Computed values

Compound & Symmetry & System & Theory & Result \\
\hline
CoAu2Cu & C2/m, no. 12 & -1% equibiaxial strain in (100) & revPBE & near-Fermi-level density of states (DOS, window half-width ≈ 0.2 eV) 0.919 states/eV per atom; ⟨v_F⟩ 2.929 10⁵ m/s; degree of spin polarisation around E_F -68.40 %; largest on-site spin moment 1.710 μ_B \\
Na2CrO2 & Immm, no. 71 & - & TPSS & near-Fermi-level density of states (DOS, window half-width ≈ 0.2 eV) 0.415 states/eV per atom; degree of spin polarisation around E_F 70.52 %; largest on-site spin moment 3.148 μ_B \\
Fe3CoB4 & Pm, no. 6 & - & DFT (PBEsol) & near-Fermi-level density of states (DOS, window half-width ≈ 0.2 eV) 0.714 states/eV per atom; degree of spin polarisation around E_F -74.19 %; largest on-site spin moment 1.194 μ_B \\
WAs2 & C2/m, no. 12 & under uniaxial strain of -1.5% in the [100] direction & DFT (PBE) & near-Fermi-level density of states (DOS, window half-width ≈ 0.2 eV) 0.389 states/eV per atom; strain energy E_s 3.304 meV per atom; σ_uniaxial (tensile > 0) -4.219 GPa \\